Computed values

Q: What does r2SCAN give for Ag solute at the Σ3 (111)[1-10] STGB in fcc Rh (preferred segregation site, areal solute density 1/0.75 nm⁻²)?
A: The shortest Ag-Rh distance from the solute is 2.72 Å, the Bader charge of the Ag solute is 0.05 e and the Voronoi volume of the Ag solute is 14.4 Å³.